HSE06 gives Zr3Pt2PdZn3 in P-62m a DOS near E_F (about ±0.2 eV) of 0.518 states/eV per atom. HSE06 predicts that CsInI2 in C2/c has a calculated VBM–CBM gap of 2.98 eV. SevenNet-0 (machine-learned potential) gives InB3N4 in P-43m, No. 215 (+1% biaxial strain in the (111) plane) a volume of 8.3 A^3/atom. Experiment gives ZrO2 (P42/nmc) a thermal conductivity of 2.3 W/(m K) (TZP ceramic) and a thermal conductivity of 2.5 W/(m K) (tetragonal, ceramic, 293 K, Y2O3-stabilised (Y-TZP)). PBEsol gives ZrO2 in P42/nmc a frequency of the lowest Γ-point optical mode (negative values denote imaginary frequencies) of 117.5 1/cm, a κ_l,avg (300 K) of 5.485 W/(m K), a κ_L perpendicular to c at 300 K of 6.120 W/(m K), a c-axis κ_lat at 300 K of 4.215 W/(m K) and a directionally averaged lattice thermal conductivity at 300 K without isotope scattering of 5.505 W/(m K). r²SCAN+D3(BJ)-ATM gives Na3TaSe4 in I-42m (at 3 GPa) a volume of 28.3 A^3/atom. PBEsol predicts that BiLi3Se4 in Cmmm, No. 65 has a volume of 20.4 A^3/atom. PBEsol predicts that GaRb2AgF6 in P-3m1, No. 164 has a bulk elastic modulus of 17 GPa. PBEsol gives Cd3ZnSe3Te in P3m1 a direction-averaged hole mass m_h (harmonic mean) of 0.178 m₀, a G_Hill of 16.80 GPa, a polycrystalline Young's modulus (Hill) of 45.45 GPa, a C11 of 74.88 GPa and a C12 of 42.03 GPa.